DFT results

| Compound | Case | Functional | Remark | Result |
|---|---|---|---|---|
| a-Si3N4 surface bearing 4.3 NH2 groups and 4.3 NH groups per nm² | reaction N-H* + Hf(OtBu)4 → N-Hf(OtBu)3* + tBuOH (Hf(OtBu)4 = tetrakis(tert-butoxo)hafnium), slab cell with a surface area of 2.33 nm² | r²SCAN+rVV10 | one patch of a glass that a learned potential made; the slab has a lower form | Bader atomic charge of the N atom taking part in the reaction, at the transition state -1.74 e; Bader atomic charge of the H atom taking part in the reaction, at the transition state 0.54 e; Bader atomic charge of the Hf atom taking part in the reaction, at the transition state 2.68 e; Bader atomic charge of the O atom taking part in the reaction, at the transition state -1.22 e |
| the gas-phase reaction Sn(hmds)2 + HF → SnF(hmds) + SiMe3(NHSiMe3) | hmds: bis(trimethylsilyl)amido | transition-state theory on ωB97M(2)//PBE0-D3(BJ) | not checked against measurements; the reactants first form a complex; the barrier from the reactants' complex may be much higher | log10(k_obs/s⁻¹) under pseudo-first-order conditions, 100 Pa co-reactant, 200 °C 5.3; log10(k_obs/s⁻¹) under pseudo-first-order conditions, 100 Pa co-reactant, 300 °C 4.8; log10(k_obs/s⁻¹) under pseudo-first-order conditions, 100 Pa co-reactant, 400 °C 4.4 |
| a 2-atom Ti cluster on monolayer 1T-HfS2 | lowest heaped or upright form | r²SCAN+rVV10 | its magnetic state differs between methods | minimum Ti–Ti distance within the cluster 2.47 Å; d_min to surface S 2.36 Å; q_B(cluster) 1.44 e; cluster net spin magnetic moment from Hirshfeld analysis 5.5 μ_B; metal–support adhesion energy of the whole cluster, with the free cluster held in its adsorbed shape (positive if bound) 3.97 eV |
| non-polar orthorhombic (Pbcn) HfO2 with Ce on 6.25% of the cation sites | clamped to the polar phase's (111) plane at +3% biaxial strain, in its own lowest orientation, one quasi-random Hf30Ce2O64 cell | HSE06 on r²SCAN+rVV10 geometries | not checked against measurements | E_HOMO − E_HOMO(polar Pca2_1 film), anion-aligned -0.26 eV; ΔE_CBM vs polar Pca21 film (anion alignment) 0.01 eV |
| missing O atom with Cl added, near the boundary of amorphous Al2O3 on amorphous In3GaZn2O8 | z = 0.4 Å into amorphous In3GaZn2O8, with z = 0 at interface 1 | DFT-r2SCAN | one site in one model; not checked against measurements | Cl binding energy at fixed charge state q = +1 (free-atom reference, positive = bound) 4.48 eV |
| gaseous Ru(OMe) | name: methoxoruthenium | ωB97M-V//ωB97X-D3(BJ) | not checked against measurements | vertical IE 7.49 eV; AIE 7.31 eV |
| reaction Ni(CO)2(NH3)(g) + e⁻ → Ni(CO)2⁺(g) + NH3(g) + 2e⁻ | - | B2GP-PLYP-D3(BJ)//ωB97X-D3(BJ) | not checked against measurements; the double hybrid and the other functionals disagree | E_th (thermochemical, 0 K) 10.21 eV |
| amorphous InGaZnO_x (In/Ga/Zn molar ratio 3/2/1) | Zn atom (bonded to 5 O; 3.98 Å from the defect) at an O vacancy holding one H (charge -1; as H on metal; the missing O was bonded to 3 In and 1 Ga; nearest metals Ga at 1.6 Å, In at 1.7 Å, In at 2.3 Å, In at 2.5 Å and Ga at 3.7 Å) | LAK on r²SCAN geometries | such values missed their lab check; a learned potential made the glass; it may ionize in a larger cell; metals trap two of the electrons, and in HSE06 such forms are almost never as stable as charge +1 | ⁶⁷Zn quadrupole coupling C_Q (eQV_zz/h) -24.2 MHz |